PBE predicts that WZr2TiSi4 (space group Pm) has a volume of 16.1 Å³ per atom.